Calculated properties

Task: estimate the PBE result for a (112̄0)-oriented surface of Ga₂CS (R3m) (3.5 Å thick film).
Answer: specific surface energy 0.7 J/m²